* monolayer NbOCl2 (NbOI2 type), at +2% strain along the metal-oxygen chain axis with the other axis held, relaxed from a polar start: r²SCAN (remark: not checked against measurements) lattice constant along the metal-oxygen chain axis 3.958 Å, lattice constant along the halogen-bridged axis 6.712 Å, thickness d (outermost atomic plane to outermost atomic plane) 3.89 Å, metal dimerization (long minus short metal-metal distance across the halogen bridges) 0.835 Å, 2D polarization (in-plane) 209 pC/m, cation effective charge over the full polar displacement 9.0 e
* rutile SnO2, substitutional vanadium impurity at the Sn site, charge state +1, free-carrier scattering neglected, defect concentration 1 × 10²⁰ cm⁻³: PBEsol (partly with r²SCAN force constants) + T-matrix and Boltzmann transport (remark: the same calculation in r2SCAN missed its lab check on dopants that give free carriers; the change in the bonds probably reaches beyond the atoms calculated) average mass-only phonon-defect scattering rate at 1.5 THz 0.29 ns⁻¹, average mass-only phonon-defect scattering rate at 2 THz 1.0 ns⁻¹, average mass-only phonon-defect scattering rate at 3 THz 7.5 ns⁻¹, average mass-only phonon-defect scattering rate at 4 THz 29 ns⁻¹, average mass-only phonon-defect scattering rate at 6 THz 34 ns⁻¹, average mass-only phonon-defect scattering rate at 8 THz 60 ns⁻¹
* Sr3Ag2 (R-3), DFT-r2SCAN optimised crystal structure: r²SCAN + SOC + Boltzmann transport with a constant relaxation time (remark: the same calculation in r2SCAN missed its lab check on Hall coefficients for a constant mean free path) initial slope dρ_H/dB of the ordinary Hall resistivity for B ∥ a at 295 K (negative if electron-like) -4.80 ×10⁻¹⁰ m³/C, low-field ordinary RH (295 K, H ∥ c) -2.43 ×10⁻¹⁰ m³/C, ordinary ⟨RH⟩ (295 K, B → 0, orientation average) -4.01 ×10⁻¹⁰ m³/C
* cyclo[CCHCH2CHCHCHCHCH]* → cyclo[CCCH2CHCHCHCHCH]* + H* on Si-terminated IrSi(011) (b < a < c): rev-vdW-DF2 d(C–H) at the transition state for the bond being cleaved 1.50 Å, imaginary frequency of the transition state (magnitude, rigid slab) 840 cm-1, net Bader charge of the adsorbate at the transition state -1.24 e, ΔZPE‡ (forward) -0.14 eV
* gaseous MoOCl(OEt), name: chloro(ethoxo)oxomolybdenum: PBE0-D3(BJ)//ωB97X-D3(BJ) (remark: not checked against measurements) VIE 8.46 eV, adiabatic ionization potential 8.06 eV, EA_v 1.23 eV, adiabatic EA 1.38 eV, anion vertical detachment energy 1.53 eV
* amorphous InGaZnO4 (cooled at 3 K/ps), Ga atom (bonded to 4 O; 3.87 Å from the defect) (the lower in coupling of 2 such) at interstitial H (charge -1; as H on metal; nearest metals Zn at 1.8 Å, In at 1.9 Å, Zn at 2.5 Å, In at 3.4 Å and Zn at 3.5 Å): HSE06 on r²SCAN geometries (remark: such values missed their lab check; a learned potential made the glass; usually not the lowest form at this charge; includes a lasting rearrangement of the glass; the sign means little, as η is near 1) ⁷¹Ga C_Q -18.1 MHz
* formation of Si(OH)(OCH3)2(CH2CH2CH3) and CH3OH from Si(OCH3)3(CH2CH2CH3) and H2O in aqueous solution, undissociated solutes at 1 mol L⁻¹ in pure water, no explicit solvent molecules: ωB97M-V/SMD//B3LYP-D4 (remark: checked against only a few measurements) free energy of reaction ΔGr (T = 25 °C) -8.6 kJ mol⁻¹, ΔE_elec of reaction 4.7 kJ mol⁻¹
* CH2NH(ads) → CH2(ads) + NH(ads) on RuAl(100) with Al termination: r²SCAN+rVV10//rev-vdW-DF2 (remark: the same calculation in rev-vdW-DF2 missed its lab check) barrier height from the adsorbed reactant to the transition state 1.52 eV, TS energy vs. gas-phase reactant -0.17 eV